DFT results

1. β-silicon nitride, B_Si, neutral, 1 unpaired electron, 1e20 defects/cm³, averaged over directions: r²SCAN + T-matrix and Boltzmann transport (remark: this method missed its lab check; leaves out scattering by the defect's spin or reorientation; this method makes the pure crystal's conductivity far too high) lattice contribution to thermal conductivity at 300 K including boundary scattering with L_b = 20 nm 20.6 W m-1 K-1, lattice contribution to thermal conductivity at 300 K including boundary scattering with L_b = 100 nm 47.7 W m-1 K-1, lattice contribution to thermal conductivity at 300 K including boundary scattering with L_b = 1000 nm 99.2 W m-1 K-1
2. 3C-silicon carbide, Au_C, charge +1, no free-carrier scattering, 1e20 defects/cm³: HSE06 (partly with r²SCAN force constants) + T-matrix and Boltzmann transport (remark: the same calculation in r2SCAN missed its lab check on dopants that give free carriers; the defect's scattering is probably a little low; rough, as its electronic state depends on the k-points; the force constants are rough) phonon thermal conductivity at 300 K with defect-induced force-constant changes but no mass difference 246 W m-1 K-1
3. wurtzite ZnO (space group P63mc), Co on Zn's site, neutral, 3 unpaired electrons, 1e20 defects/cm³: PBEsol (partly with r²SCAN force constants) + T-matrix and Boltzmann transport (remark: the same calculation in r2SCAN missed its lab check; leaves out scattering by the defect's spin or reorientation; the change in the bonds probably reaches beyond the atoms calculated; sensitive to a small gap between the defect's levels) 300 K lattice thermal conductivity k_⊥c 43.6 W m-1 K-1, phonon thermal conductivity parallel to the c-axis at T = 300 K 47.7 W m-1 K-1
4. AlN (aluminum nitride), C_N, charge +5, C relaxed off the site, like an interstitial beside a vacancy, no free-carrier scattering, 1e20 defects/cm³, averaged over directions: PBEsol (partly with r²SCAN force constants) + T-matrix and Boltzmann transport (remark: the same calculation in r2SCAN missed its lab check on dopants that give free carriers; the defect's scattering is probably a little low) phonon thermal conductivity at 300 K with defect-induced force-constant changes but no mass difference 84.2 W m-1 K-1
5. GaAs (gallium(III) arsenide), Cr_Ga, neutral, 3 unpaired electrons: HSE06 (partly with r²SCAN force constants) + T-matrix and Boltzmann transport (remark: the same calculation in r2SCAN missed its lab check; leaves out scattering by the defect's spin or reorientation; rough, as its electronic state depends on the k-points; rough, as an atom is too loosely held to be harmonic) lattice thermal conductivity (LTC) with 1 × 10^17 defects/cm^3 at T = 300 K 45.3 W m-1 K-1, lattice thermal conductivity at 300 K for a defect concentration of 1 × 10¹⁸ cm⁻³ 42.2 W m-1 K-1, 300 K lattice thermal conductivity at a defect density of 1E19 cm-3 33.0 W m-1 K-1, phonon thermal conductivity at 300 K and a defect density of 1 × 10²⁰ cm⁻³ 16.6 W m-1 K-1, 300 K lattice thermal conductivity at a defect density of 1E21 cm-3 4.47 W m-1 K-1
6. zinc-blende GeSi (space group F-43m), N_i, ordered model, charge +1, no free-carrier scattering, 1e20 defects/cm³: PBEsol (partly with r²SCAN force constants) + T-matrix and Boltzmann transport (remark: the same calculation in r2SCAN missed its lab check on dopants that give free carriers; rough, as its electronic state depends on the k-points; the real, disordered material conducts heat much less well; rough, as an atom is too loosely held to be harmonic; the force constants are rough) lattice thermal conductivity at 300 K with defect scattering from force-constant changes only (defect mass neglected) 35.7 W m-1 K-1
7. m-zirconium dioxide, Al_Zr, charge -1, no free-carrier scattering, 1e20 defects/cm³, axes a < b < c: HSE06 (partly with r²SCAN force constants) + T-matrix and Boltzmann transport (remark: the same calculation in r2SCAN missed its lab check on dopants that give free carriers; the defect's scattering is probably a little low; the host's anharmonic force constants fit less well than usual) κ_L along b at 300 K 10.1 W m-1 K-1
8. ZnInGaO4 (indium gallium zinc oxide) (space group R3m), F_i, ordered model, charge -1, no free-carrier scattering, 1e20 defects/cm³: PBEsol (partly with r²SCAN force constants) + T-matrix and Boltzmann transport (remark: the same calculation in r2SCAN missed its lab check on dopants that give free carriers; the defect's scattering is probably a little low; the real, disordered material conducts heat much less well) phonon thermal conductivity parallel to the c-axis at T = 300 K 15.1 W m-1 K-1
9. monoclinic hafnia, N_O, threefold O site, charge +4, 1 unpaired electron, N relaxed off the site, like an interstitial beside a vacancy, no free-carrier scattering, 1e20 defects/cm³, axes a < b < c: PBEsol (partly with r²SCAN force constants) + T-matrix and Boltzmann transport (remark: the same calculation in r2SCAN missed its lab check on dopants that give free carriers; the defect's scattering is probably a little low; leaves out scattering by the defect's spin or reorientation; the host's anharmonic force constants fit less well than usual) lattice thermal conductivity along the a axis at 300 K 9.48 W m-1 K-1, κ_L along b at 300 K 10.7 W m-1 K-1, lattice contribution to the thermal conductivity normal to both the a and b axes at 300 K 8.41 W m-1 K-1